Computed values

Within DFT-PBE, a sheet of InSbSeTe2 (-0.5% biaxial strain in its plane) (remark: doubtful) is found to have an ionization energy of 5.35 eV.
A freestanding sheet of BiGeSbTe₄ (-1% biaxial strain in its plane) was studied in r²SCAN+rVV10 (remark: doubtful), where its ionization energy equals 4.79 eV.
A sheet of Hf2ZrS6 (+2% biaxial strain in its plane) was studied in SCAN, where its ionization energy equals 6.82 eV.
A freestanding sheet of O₄WZn (-1% biaxial strain in its plane) was studied in hybrid DFT (HSE06), where its ionization energy equals 8.82 eV.